DFT results

GaSb3As4 in R3m | DFT-LDA | average volume per atom: 28.7 Å^3/atom